Crystal	Symmetry	Case	Method	Remark	Substitutional energy [eV]
Mg2HgZnTe4	P-4m2, no. 115	Ga substituting for Zn, 1 of 4 replaced	DFT-LDA	doubtful: it includes the strain energy of another functional's geometry	0.68
In6AlAs4Sb3	Cm, no. 8	Mg substituting for In (site 3 of 6), 1 of 18 replaced	MACE-MPA-0 (machine-learned potential)	-	-0.51
Nb2C	Pnma, no. 62	W substituting for Nb (site 2 of 2), 1 of 16 replaced	MACE-MPA-0 (machine-learned potential)	-	0.60
rhombohedral BiAlO3	-	Te substituting for Al, 1 of 8 replaced	r²SCAN	-	9.87
CrGa2AlO6	R3	Ni substituting for Cr, 1 in 4	HSE	doubtful: it includes the strain energy of another functional's geometry	3.98
Cd2Zn3S2Te3	Cm	Ga substituting for Cd (next to 4 Te), 1 in 6	r2SCAN+D3(BJ)-ATM	-	0.79
Sr3MgO	Pm-3m, no. 221	F substituting for O, 1 of 8 replaced	DFT-LDA	doubtful: it includes the strain energy of another functional's geometry	0.12
SrY2O4	Fd-3m, no. 227	In substituting for Y, 1 of 8 replaced	SevenNet-l3i5 (machine-learned potential)	-	5.05
monoclinic Ba2BiTaO6	-	Mg substituting for Bi, 1 of 4 replaced	GGA-PBEsol	-	-2.55
In7GaAs5Sb3	Pm	Ge substituting for As (site 4 of 5), 1 in 10	PET-MAD-S 1.6 (machine-learned potential)	-	1.08
MnFeCo2Ni4	P-4m2	Li substituting for Mn, 1 in 4	r2SCAN+rVV10	-	1.16
delta-MoN	P6_3mc, no. 186	Pd substituting for Mo (site 1 of 2), 1 of 16 replaced	optB88-vdW	doubtful: it includes the strain energy of another functional's geometry	3.19
Bi2Sb4S2Te7	P3m1, no. 156	Cl substituting for Te (site 5 of 7), 1 of 21 replaced	SOGGA	doubtful: it includes the strain energy of another functional's geometry	-0.28
Nb2TiMoC4	I-4m2, no. 119	Fe substituting for Mo, 1 of 4 replaced	OFR2	doubtful: it includes the strain energy of another functional's geometry	1.88
Y2CoIn8	Cmmm	Hf substituting for Y, 1 in 6	PET-OMat-S (machine-learned potential)	-	1.44
Zr6GaBi	Pm-3, no. 200	Hf substituting for Zr, 1 of 24 replaced	MACE-MPA-0 (machine-learned potential)	-	0.23
Ti2Sn	P6_3/mmc, no. 194	Cu substituting for Sn, 1 of 12 replaced	r²SCAN	doubtful	1.24
zinc-blende BP	-	Te substituting for B, 1 of 27 replaced	DFT-LDA	doubtful: it includes the strain energy of another functional's geometry	7.61
SrAl4O7	C2/c, no. 15	Au substituting for Al (site 1 of 2), 1 of 8 replaced	HSE	-	9.70
K5HBr4	I4/mmm, no. 139	Rb substituting for K (next to 6 Br), 1 of 15 replaced	r²SCAN	-	0.07
Mg4ScRh5	P4/mmm, no. 123	Ca substituting for Mg (next to 5 Mg, 8 Rh and 1 Sc), 1 of 16 replaced	SevenNet-l3i5 (machine-learned potential)	-	1.01
KCuBi2S4	P2_1, no. 4	Ca substituting for K, 1 of 4 replaced	GAM	doubtful: it includes the strain energy of another functional's geometry	0.12
TiSn3SSe7	P3m1, no. 156	Sc substituting for Ti, 1 of 4 replaced	r2SCAN+rVV10	doubtful	-0.92
ThSi2-type YSi2	I41/amd	Hf substituting for Y, 1 in 10	AM05	doubtful: it includes the strain energy of another functional's geometry	1.30
Co3Pt2Pd2Ni	P-4m2, no. 115	Cu substituting for Co (site 3 of 3), 1 of 12 replaced	r2SCAN+rVV10	doubtful: it includes the strain energy of another functional's geometry	-0.07
Sc3Cu	Pnma, no. 62	Zn substituting for Cu, 1 of 8 replaced	WC	doubtful: it includes the strain energy of another functional's geometry	-0.20
TaAu5	Amm2, no. 38	Hf substituting for Ta, 1 of 6 replaced	r2SCAN+SOC	doubtful: it includes the strain energy of another functional's geometry	-1.36
V2Pd3	I4/mmm	Co substituting for Pd (next to 4 Pd and 8 V), 1 in 15	GGA-PBEsol	-	0.28
La2PdCu3Sn4	C222, no. 21	Ga substituting for Sn (site 2 of 3), 1 of 12 replaced	SevenNet-0 (machine-learned potential)	-	0.06
LaIr3Ni2	P6/mmm, no. 191	Pd substituting for Ni, 1 of 12 replaced	PET-OMat-S (machine-learned potential)	-	0.21
Ag2InBSe4	I-4	Ti substituting for In, 1 in 4	r²SCAN	-	-0.98
Sc4C3	I-43d, no. 220	Fe substituting for Sc, 1 of 16 replaced	SevenNet-0 (machine-learned potential)	-	0.66